Computed values

compound	symmetry	case	theory	remark	result
CoSO4	Pnma	neutral O vacancy (1-fold site), 48-atom cell, from the pure elements	r2SCAN+rVV10	not the ground state; doubtful: it includes the strain energy of another functional's geometry	defect formation energy 3.2 eV
TaNbN (010)	No. 11	6.2 Å film	r²SCAN	-	mean distance to the closest neighbouring atom 2.084 Å; slab thickness between the outermost nuclei 4.563 Å; min. internuclear distance 2.029 Å
Zr3Zn3N	No. 227	Au incorporated on the Zn sublattice (12-fold site), 1 in 12	r²SCAN	-	substitution energy E_sub -0.5 eV
CoNiInSb	No. 51	neutral Co-on-In antisite, 32-atom cell	GGA-PBEsol	-	average outward relaxation of the first-neighbor shell around the defect -0.167 Å; maximum displacement of a host atom from its unrelaxed position 0.183 Å